First-principles data

compound & symmetry & system & theory & remark & surface energy [J/m2] \\
\hline
Ni3Sn-type Ni$_3$In & - & (0001) facet, 4.2 Å thick layer & optB88-vdW & doubtful: it includes the strain energy of another functional's geometry & 1.62 \\
Sr$_2$SiO$_4$ (strontium orthosilicate) & Fddd & (010) facet, 7.6 Å thick layer & rigid-ion Morse (force field) & - & 0.93 \\
TaPtAl & F-43m & (110) surface, 19.1 Å film & PBEsol & - & 2.61 \\
La2Pd6In & P-3m1 & (10-11) surface, 15.5 Å film & SG4 & doubtful: it includes the strain energy of another functional's geometry & 1.22 \\
Sc$_2$IrO$_6$ & P4$_2$/mnm & (001) facet, 18.7 Å thick layer & HSE06 & doubtful: it includes the strain energy of another functional's geometry & 1.67 \\
La2GaTe & Cmcm & (001) surface, 8.7 Å film & HSE06 & doubtful: it includes the strain energy of another functional's geometry & 0.88 \\
MgCdHgS$_3$ & Imm2 & (010) facet, 4.1 Å thick layer & MS-PBEl & doubtful: it includes the strain energy of another functional's geometry & 0.25 \\
CaIn$_3$Bi$_2$ & C2/c & (100) facet, 10.6 Å thick layer & r2SCAN & - & 0.46 \\
Ag$_4$Cu & C2/m & (001) facet, 11.4 Å thick layer & EAM (force field) & - & 1.08 \\
HfPd$_2$P$_2$ & P$\bar{3}$m1 & (11$\bar{2}$0) facet, 3.9 Å thick layer & HSE06 & doubtful: it includes the strain energy of another functional's geometry & 1.06 \\
MgYSc2Zn4 & R-3m & (10-10) surface, 5.4 Å film & PET-MAD-S 1.6 (machine-learned potential) & - & 1.24 \\
Sc$_2$Pd$_2$Ga & Immm & (100) facet, 4.3 Å thick layer & PBEsol & - & 1.58 \\